{"compound": "NaGaUCl6", "space_group": "P-31c", "method": "r²SCAN+U", "U local moment [Bohr magnetons]": 1.89}
{"compound": "YAu8Al2", "space_group": "C2/m", "method": "DFT-r2SCAN", "CIELAB lightness L*": 84, "a* coordinate in CIELAB color space": 1, "b*": 3, "chroma (C*ab)": 3}
{"compound": "MgGeIrO6", "space_group": "#163", "method": "DFT-r2SCAN", "Curie–Weiss temperature [K]": -532}
{"compound": "In2VCl5", "space_group": "#44", "method": "DFT-HSE06", "computed direct band gap [eV]": 2.16}
{"compound": "Sr2ZnSn3", "space_group": "#194", "method": "DFT-r2SCAN", "bulk modulus K [GPa]": 41}
{"compound": "FePd5Pt6", "space_group": "#71", "method": "DFT-r2SCAN", "absolute value of the spin moment μS at the Fe site (SOC included) [Bohr magnetons]": 3.55, "absolute value of the spin moment μS at the Pd site (SOC included) [Bohr magnetons]": 0.25, "absolute value of the spin moment μS at the Pt site (SOC included) [Bohr magnetons]": 0.29, "total spin moment M_spin with spin–orbit coupling (SOC) [μB per formula unit]": 6.33}
{"compound": "AlCrTaO6", "space_group": "#102", "method": "r²SCAN+U", "average electron effective mass [m_e]": 5.70}
{"compound": "Co5Ni2Pt", "space_group": "#59", "method": "DFT-r2SCAN", "N_3d(EF) of Co in states/(eV·Co atom)": 0.59, "N_3d(EF) of Ni in states/(eV·Ni atom)": 0.54, "N_5d(EF) of Pt in states/(eV·Pt atom)": 0.39}
{"compound": "OsO4", "space_group": "C2/c", "method": "r²SCAN+rVV10", "heat of formation [eV atom⁻¹]": -1.02, "measured": "formation enthalpy = -394.1 kJ/mol (yellow, 298 K)"}
{"compound": "Ba5Au", "space_group": "#8", "method": "DFT-r2SCAN", "computed Eg [eV]": 0.00}
{"compound": "Ca2Mg3Ag4", "space_group": "#64", "method": "DFT-r2SCAN", "ħω_p (intraband, unscreened) [eV]": 4.90, "lowest of the three principal unscreened plasma energies [eV]": 4.52, "lowest plasmon energy [eV]": 9.31, "plasmonic figure of merit −ε′/ε″ at 633 nm": 2.4, "solar absorptance of an opaque sample [%]": 16, "visible light transmittance of a 10 nm film [%]": 43}
{"compound": "HgV4O10", "space_group": "C2/m", "method": "r²SCAN+U", "average QTAIM charge of Hg [e]": 0.72, "average QTAIM charge of V [e]": 2.29, "average QTAIM charge of O [e]": -0.99}